Calculated properties

compound & case & method & remark & result \\
\hline
a-InZnO (In:Zn = 1:5) & Zn atom (neighbours O at 1.94, 2.01 and 2.04 Å; H at 1.66 Å; nearest metal Zn at 2.73 Å; 1.66 Å from the defect) at an O vacancy holding two H (charge 0; as two H on metals; the missing O was bonded to 4 Zn; nearest metals Zn at 1.9 Å, Zn at 1.9 Å, Zn at 2.3 Å, Zn at 2.4 Å and Zn at 3.1 Å) & LAK ΔSCF on r2SCAN geometries & not checked against measurements; a learned potential made the glass & zinc 2p core-level binding energy minus its mean value in the film without defects 0.44 eV \\
amorphous HfO2 on amorphous InGaZn4O7 & Zn atom (bonded to 1 H at 1.84 Å and 4 O at 2.01 to 2.18 Å; bonded to the added H; 0.2 Å into the amorphous InGaZn4O7 from the interface) at an O vacancy with added 2 H (charge +2; 1.4 Å into the amorphous InGaZn4O7 from the interface) in a stack & HSE06 ΔSCF & atoms' shifts narrowly missed their lab check; one small model of the interface; includes a wider rearrangement of the stack; atoms move off their sites & zinc 2p binding energy minus its average over the interior of the amorphous InGaZn4O7 lacking the defect 0.03 eV \\
a-InZnO (In:Zn = 1:1) & Zn atom (neighbours O at 1.93, 1.94 and 1.97 Å; H at 1.67 Å; nearest metal Zn at 2.72 Å; 1.67 Å from the defect) at an O vacancy holding two H (charge 0; as two H on metals; the missing O was bonded to 3 In; nearest metals In at 1.9 Å, In at 2.3 Å, In at 2.4 Å, Zn at 3.2 Å and Zn at 3.3 Å) & r2SCAN ΔSCF & not checked against measurements; a learned potential made the glass; includes a lasting rearrangement of the glass & zinc 2p core-level binding energy minus its mean value in the film without defects -0.17 eV \\
a-GaZnO (Ga:Zn = 1:2) & Zn atom (with a share of the trapped electrons; neighbours O at 1.93, 1.95 and 2.47 Å; nearest metal Zn at 2.51 Å; 1.41 Å from the defect) at an O vacancy (charge 0; the missing O was bonded to 1 Ga and 3 Zn; nearest metals Zn at 1.4 Å, Zn at 1.8 Å, Zn at 1.8 Å, Ga at 3.2 Å and Zn at 3.2 Å) & HSE06 ΔSCF on r2SCAN geometries & not checked against measurements; a learned potential made the glass; includes a lasting rearrangement of the glass & zinc 2p core-level binding energy minus its mean value in the film without defects -0.15 eV \\
a-InGaZnO (In:Ga:Zn = 1:1:4) & metal with a share of the trapped electrons at interstitial H (charge -1; with two electrons trapped on metals) & r2SCAN ΔSCF & not checked against measurements; a learned potential made the glass; without the cell's charged background, about 0.2 eV higher per unit of positive charge; most sites may ionize in a larger cell; most sites include a lasting rearrangement of the glass; most sites are probably less stable than at charge +1 & avg. ΔBE(Zn 2p) (15 Zn sites, vs. mean Zn BE of the defect-free film) -0.03 eV; Zn 2p XPS binding-energy shift from the element's average in the defect-free film (lowest of 15 sites occupied by Zn) -0.61 eV; Zn 2p BE shift vs. the defect-free film's Zn mean (highest of 15 sites occupied by Zn) 0.36 eV \\
amorphous In-Ga-Zn oxide (In:Ga:Zn = 5:1:6) & Zn atom (neighbours O at 1.86, 1.92, 1.98 and 2.29 Å; nearest metal Zn at 2.70 Å; 2.68 Å from the defect) at an O vacancy (charge +2; the missing O was bonded to 1 In and 2 Zn; nearest metals In at 2.2 Å, Zn at 2.7 Å, Zn at 2.8 Å, Zn at 2.8 Å and Zn at 3.0 Å) & HSE06 ΔSCF on r2SCAN geometries & not checked against measurements; a learned potential made the glass; includes a lasting rearrangement of the glass; without the cell's charged background, about 0.2 eV higher per unit of positive charge & zinc 2p core-level binding energy minus its mean value in the film without defects 0.46 eV \\
amorphous SiO2 on amorphous InGaZnO4 (model 2) & Zn atom (bonded to 3 O at 1.89 to 1.97 Å and 1 F at 2.14 Å; bonded to the added F; 4.2 Å into the amorphous InGaZnO4 from the interface) at an O vacancy with added F (charge +1; 3.5 Å into the amorphous InGaZnO4 from the interface) in a stack & HSE06 ΔSCF & atoms' shifts narrowly missed their lab check; one small model of the interface & Zn 2p chemical shift relative to the same atom in the absence of the defect 0.89 eV \\
2H-AlN & Ge substitutional on Al complexed with a Zn substitutional on Al (GeAl–ZnAl), charge 0, atom: Zn with 4 N at 2.00 to 2.06 Å, part of the defect & r2SCAN ΔSCF & such values missed their lab check, which had only other elements & Zn 2p core-level binding energy shift relative to substitutional Zn on the Al site in charge state -1 0.57 eV; initial-state Zn 2p binding-energy shift with respect to the Zn_Al defect with charge -1 0.58 eV; final-state contribution to the Zn 2p core-level shift relative to Zn on the Al site in charge state -1 -0.01 eV \\
a-GaZnO (Ga:Zn = 1:5) & Zn atom (neighbours O at 1.75 and 1.76 Å; nearest metal Zn at 2.78 Å; 2.42 Å from the defect) at an O vacancy (charge +2; the missing O was bonded to 4 Zn; nearest metals Zn at 2.3 Å, Zn at 2.4 Å, Zn at 2.6 Å, Zn at 3.3 Å and Zn at 3.4 Å) & HSE06 ΔSCF on r2SCAN geometries & not checked against measurements; a learned potential made the glass; without the cell's charged background, about 0.2 eV higher per unit of positive charge & zinc 2p core-level binding energy minus its mean value in the film without defects 2.12 eV \\
a-InGaZnO (In:Ga:Zn = 1:2:1) & Zn atom (neighbours O at 1.92, 1.93 and 1.95 Å; H at 1.71 Å; nearest metal Ga at 3.12 Å; 1.71 Å from the defect) at an O vacancy holding one H (charge +1; as H on metal; the missing O was bonded to 2 In, 1 Ga and 1 Zn; nearest metals Zn at 2.0 Å, In at 2.2 Å, In at 2.3 Å, Ga at 2.5 Å and In at 3.3 Å) & LAK ΔSCF on r2SCAN geometries & not checked against measurements; a learned potential made the glass; without the cell's charged background, about 0.2 eV higher per unit of positive charge & zinc 2p core-level binding energy minus its mean value in the film without defects 0.03 eV \\
a-InZnO (In:Zn = 1:2) & Zn atom (neighbours O at 1.89, 1.92, 1.99 and 2.03 Å; nearest metal Zn at 2.68 Å; 2.38 Å from the defect) at interstitial H (charge +1; as a hydroxyl; nearest metals Zn at 2.4 Å, Zn at 2.4 Å, Zn at 2.5 Å, Zn at 2.6 Å and In at 2.6 Å) & HSE06 ΔSCF on r2SCAN geometries & not checked against measurements; a learned potential made the glass; without the cell's charged background, about 0.2 eV higher per unit of positive charge & zinc 2p core-level binding energy minus its mean value in the film without defects 0.48 eV \\
am-InGaZnO4 & Zn atom (with a share of the trapped electrons; neighbours O at 1.97 and 2.03 Å; nearest metal Zn at 2.47 Å; 1.23 Å from the defect) at an O vacancy with one H 2.7 Å away (charge -1; as H on metal; the missing O was bonded to 1 In and 2 Zn; the metals nearest to the vacant site are Zn at 1.2 Å, Zn at 1.8 Å, In at 2.3 Å, Ga at 2.9 Å and Ga at 2.9 Å) & LAK ΔSCF on r2SCAN geometries & not checked against measurements; a learned potential made the glass; metals trap two of the electrons, and in HSE06 such forms are almost never as stable as charge +1; without the cell's charged background, about 0.2 eV higher per unit of positive charge & zinc 2p core-level binding energy minus its mean value in the film without defects 0.50 eV \\
a-GaZnO (Ga:Zn = 5:1) & Zn atom (neighbours O at 1.97, 1.98, 2.12 and 2.17 Å; H at 1.72 Å; nearest metal Ga at 2.69 Å; 1.72 Å from the defect) at an O vacancy holding one H (charge -1; as H on metal; the missing O was bonded to 2 Ga and 1 Zn; nearest metals Ga at 1.6 Å, Ga at 1.6 Å, Zn at 2.3 Å, Ga at 2.9 Å and Ga at 3.1 Å) & HSE06 ΔSCF on r2SCAN geometries & not checked against measurements; a learned potential made the glass; metals trap two of the electrons; without the cell's charged background, about 0.2 eV higher per unit of positive charge & zinc 2p core-level binding energy minus its mean value in the film without defects 0.18 eV \\
a-InGaZnO (In:Ga:Zn = 1:1:2) & Zn atom (neighbours O at 1.94, 1.97 and 2.06 Å; H at 1.85 Å; nearest metal In at 2.97 Å; 1.85 Å from the defect) at an O vacancy holding one H (charge -1; as H on metal; the missing O was bonded to 2 In and 2 Zn; nearest metals Zn at 1.7 Å, Zn at 2.0 Å, In at 2.1 Å, In at 2.1 Å and In at 3.1 Å) & LAK ΔSCF on r2SCAN geometries & not checked against measurements; a learned potential made the glass; it may ionize in a larger cell; metals trap two of the electrons, and in HSE06 such forms are almost never as stable as charge +1; without the cell's charged background, about 0.2 eV higher per unit of positive charge & zinc 2p core-level binding energy minus its mean value in the film without defects 0.61 eV \\
a-InGaZnO (In:Ga:Zn = 4:1:1) & metal with a share of the trapped electrons at interstitial H (charge -1; with two electrons trapped on metals) & r2SCAN ΔSCF & not checked against measurements; a learned potential made the glass; without the cell's charged background, about 0.2 eV higher per unit of positive charge; most sites may ionize in a larger cell; some sites include a lasting rearrangement of the glass; most sites are probably less stable than at charge +1 & avg. ΔBE(Zn 2p) (4 Zn sites, vs. mean Zn BE of the defect-free film) -0.20 eV; Zn 2p XPS binding-energy shift from the element's average in the defect-free film (lowest of 4 sites occupied by Zn) -0.40 eV; Zn 2p BE shift vs. the defect-free film's Zn mean (highest of 4 sites occupied by Zn) 0.01 eV \\
a-InGaZnO (In:Ga:Zn = 1:4:1) & Zn atom (neighbours O at 1.88, 1.97, 1.98 and 2.10 Å; nearest metal Ga at 2.86 Å), quenched structure 3, no defects & LAK ΔSCF on r2SCAN geometries & not checked against measurements; a learned potential made the glass & zinc 2p core-level binding energy minus its mean value in the film without defects -0.13 eV \\
a-InZnO (In:Zn = 1:3) & Zn atom (neighbours O at 1.96, 2.07 and 2.09 Å; H at 1.67 Å; nearest metal Zn at 2.84 Å; 1.67 Å from the defect) at an O vacancy holding one H (charge -1; as H on metal; the missing O was bonded to 3 In and 1 Zn; nearest metals In at 1.6 Å, In at 2.0 Å, Zn at 2.3 Å, In at 2.7 Å and In at 3.6 Å) & LAK ΔSCF on r2SCAN geometries & not checked against measurements; a learned potential made the glass; it may ionize in a larger cell; metals trap two of the electrons, and in HSE06 such forms are almost never as stable as charge +1; without the cell's charged background, about 0.2 eV higher per unit of positive charge & zinc 2p core-level binding energy minus its mean value in the film without defects -0.06 eV \\
a-InGaZnO (In:Ga:Zn = 4:2:3) & nearest metal to an H on metal at interstitial H (charge -1) & HSE06 ΔSCF on r2SCAN geometries & not checked against measurements; a learned potential made the glass; without the cell's charged background, about 0.2 eV higher per unit of positive charge; some sites include a lasting rearrangement of the glass; most sites probably have a lower form & avg. ΔBE(Zn 2p) (8 Zn sites, vs. mean Zn BE of the defect-free film) -0.05 eV \\
amorphous In-Ga-Zn oxide (In:Ga:Zn = 2:1:1) & Zn atom (neighbours O at 1.89, 1.91 and 2.06 Å; H at 1.66 Å; nearest metal In at 2.88 Å; 1.66 Å from the defect) at an O vacancy with one H 3.4 Å away (charge -1; as H on metal; the missing O was bonded to 3 In and 1 Zn; the metals nearest to the vacant site are Ga at 1.6 Å, In at 1.7 Å, In at 2.4 Å, Zn at 3.0 Å and In at 3.6 Å) & HSE06 ΔSCF on r2SCAN geometries & not checked against measurements; a learned potential made the glass; metals trap two of the electrons, and in HSE06 such forms are almost never as stable as charge +1; without the cell's charged background, about 0.2 eV higher per unit of positive charge & zinc 2p core-level binding energy minus its mean value in the film without defects 0.10 eV \\
a-GaZnO (Ga:Zn = 1:1) & Zn atom (with a share of the trapped electrons; neighbours O at 1.93, 2.01 and 2.05 Å; nearest metal Ga at 2.50 Å; 2.74 Å from the defect) at interstitial H (charge -1; as a hydroxyl; nearest metals Zn at 2.4 Å, Zn at 2.4 Å, Zn at 2.6 Å, Zn at 2.7 Å and Zn at 3.2 Å) & r2SCAN ΔSCF & not checked against measurements; a learned potential made the glass; metals trap two of the electrons; includes a lasting rearrangement of the glass; without the cell's charged background, about 0.2 eV higher per unit of positive charge & zinc 2p core-level binding energy minus its mean value in the film without defects -0.38 eV \\
a-InGaZnO (In:Ga:Zn = 3:1:1) & Zn atom (neighbours O at 1.90, 1.92 and 2.04 Å; H at 1.76 Å; nearest metal In at 3.03 Å; 1.71 Å from the defect) at an O vacancy holding one H (charge +1; as H on metal; the missing O was bonded to 2 In and 2 Zn; nearest metals Zn at 1.7 Å, Zn at 1.8 Å, In at 2.5 Å, In at 2.7 Å and Zn at 3.6 Å) & HSE06 ΔSCF on r2SCAN geometries & not checked against measurements; a learned potential made the glass; without the cell's charged background, about 0.2 eV higher per unit of positive charge & zinc 2p core-level binding energy minus its mean value in the film without defects 0.61 eV \\
a-InGaZnO (In:Ga:Zn = 5:1:3) & Zn atom (neighbours O at 1.90, 2.00 and 2.05 Å; H at 1.62 Å; nearest metal In at 2.75 Å; 1.62 Å from the defect) at an O vacancy holding one H (charge -1; as H on metal; the missing O was bonded to 3 In and 1 Zn; nearest metals In at 2.0 Å, In at 2.0 Å, Zn at 2.3 Å, In at 2.5 Å and In at 3.7 Å) & r2SCAN ΔSCF & not checked against measurements; a learned potential made the glass; it may ionize in a larger cell; metals trap two of the electrons, and in HSE06 such forms are almost never as stable as charge +1; without the cell's charged background, about 0.2 eV higher per unit of positive charge & zinc 2p core-level binding energy minus its mean value in the film without defects -0.50 eV \\
amorphous In-Ga-Zn oxide (In:Ga:Zn = 2:1:2) & Zn atom (neighbours O at 1.90, 1.95, 2.04 and 2.10 Å; nearest metal Zn at 3.03 Å), defect-free, quenched sample 5 & r2SCAN ΔSCF & not checked against measurements; a learned potential made the glass & zinc 2p core-level binding energy minus its mean value in the film without defects 0.23 eV \\
bixbyite In2O3 & Si substitutional on In complexed with a Zn substitutional on In (SiIn–ZnIn), charge 0, on the In site with 6 O at 2.13 to 2.23 Å, atom: Zn with 5 O at 2.02 to 2.19 Å, part of the defect & HSE06 ΔSCF on r2SCAN geometries & such values missed their lab check, which had only other elements & Zn 2p core-level binding energy shift relative to substitutional Zn on the In site in charge state -1 0.66 eV \\
a-InZnO (In:Zn = 2:1) & Zn atom (neighbours O at 2.00, 2.03, 2.10 and 2.13 Å; H at 1.91 Å; nearest metal In at 2.97 Å; 1.91 Å from the defect) at interstitial H (charge -1; as H on metal; nearest metals Zn at 1.9 Å, In at 2.0 Å, Zn at 2.1 Å, Zn at 2.8 Å and In at 3.3 Å) & HSE06 ΔSCF on r2SCAN geometries & not checked against measurements; a learned potential made the glass; usually not the lowest form at this charge; without the cell's charged background, about 0.2 eV higher per unit of positive charge & zinc 2p core-level binding energy minus its mean value in the film without defects -0.10 eV \\
a-GaZnO (Ga:Zn = 2:1) & Zn atom (neighbours O at 1.97, 2.00 and 2.02 Å; H at 1.69 Å; nearest metal Zn at 2.91 Å; 1.69 Å from the defect) at an O vacancy holding one H (charge -1; as H on metal; the missing O was bonded to 2 Ga and 2 Zn; nearest metals Ga at 1.8 Å, Zn at 2.1 Å, Zn at 2.1 Å, Ga at 2.4 Å and Ga at 3.3 Å) & LAK ΔSCF on r2SCAN geometries & not checked against measurements; a learned potential made the glass; metals trap two of the electrons; includes a lasting rearrangement of the glass; without the cell's charged background, about 0.2 eV higher per unit of positive charge & zinc 2p core-level binding energy minus its mean value in the film without defects 0.43 eV \\
a-InGaZnO (In:Ga:Zn = 3:1:2) & metal atom (of those within 4 Å) whose 1s level changes most at an O vacancy (charge +2) & r2SCAN ΔSCF & not checked against measurements; a learned potential made the glass; without the cell's charged background, about 0.2 eV higher per unit of positive charge; some sites include a lasting rearrangement of the glass & avg. ΔBE(Zn 2p) (12 Zn sites, vs. mean Zn BE of the defect-free film) 0.50 eV; Zn 2p XPS binding-energy shift from the element's average in the defect-free film (lowest of 12 sites occupied by Zn) -0.11 eV; Zn 2p BE shift vs. the defect-free film's Zn mean (highest of 12 sites occupied by Zn) 0.95 eV; Zn 2p BE shift vs. the defect-free film's Zn mean (average of the 6 sites with 4 O as bonded neighbors) 0.43 eV \\
amorphous In-Ga-Zn oxide (In:Ga:Zn = 2:1:3) & Zn atom (neighbours O at 1.97, 1.97, 1.98 and 2.11 Å; nearest metal Ga at 2.95 Å), defect-free, quenched sample 3 & LAK ΔSCF on r2SCAN geometries & not checked against measurements; a learned potential made the glass & zinc 2p core-level binding energy minus its mean value in the film without defects -0.03 eV \\
amorphous In-Ga-Zn oxide (In:Ga:Zn = 10:1:1) & Zn atom (neighbours O at 1.93, 1.97, 2.01 and 2.02 Å; nearest metal In at 3.07 Å; 2.23 Å from the defect) at an O vacancy (charge +2; the missing O was bonded to 2 In and 1 Zn; nearest metals Zn at 2.2 Å, In at 2.3 Å, In at 2.9 Å, Ga at 3.0 Å and In at 3.6 Å) & r2SCAN ΔSCF & not checked against measurements; a learned potential made the glass; without the cell's charged background, about 0.2 eV higher per unit of positive charge & zinc 2p core-level binding energy minus its mean value in the film without defects 0.04 eV \\
a-InZnO (In:Zn = 5:1) & Zn atom (neighbours O at 1.93, 1.99, 2.01 and 2.05 Å; nearest metal In at 3.07 Å), quenched structure 7, no defects & HSE06 ΔSCF on r2SCAN geometries & not checked against measurements; a learned potential made the glass & zinc 2p core-level binding energy minus its mean value in the film without defects 0.22 eV \\
amorphous In-Ga-Zn oxide (In:Ga:Zn = 3:2:1) & Zn atom (with a share of the trapped electrons; neighbours O at 1.91, 2.01 and 2.17 Å; nearest metal Ga at 2.39 Å; 1.48 Å from the defect) at an O vacancy with one H 3.5 Å away (charge -1; as H on metal; the missing O was bonded to 1 Ga and 3 Zn; the metals nearest to the vacant site are Zn at 1.5 Å, Ga at 1.7 Å, Zn at 2.0 Å, In at 3.3 Å and Ga at 3.5 Å) & r2SCAN ΔSCF & not checked against measurements; a learned potential made the glass; metals trap two of the electrons, and in HSE06 such forms are almost never as stable as charge +1; without the cell's charged background, about 0.2 eV higher per unit of positive charge & zinc 2p core-level binding energy minus its mean value in the film without defects 0.11 eV \\
bilayer of a-Al2O3 on top of a-InGaZnO4 & Zn atom (bonded to 3 O at 1.85 to 1.99 Å; 3.9 Å from the defect's centre; 0.4 Å into the amorphous InGaZnO4 from the interface) at N on O's site with added H (charge +6; 3.7 Å into the amorphous InGaZnO4 from the interface) in a stack & r2SCAN ΔSCF on HSE06 geometries & atoms' shifts narrowly missed their lab check; one small model of the interface; includes a wider rearrangement of the stack; an unsure alignment; atoms move off their sites & zinc 2p binding energy minus its average over the interior of the amorphous InGaZnO4 lacking the defect 1.95 eV \\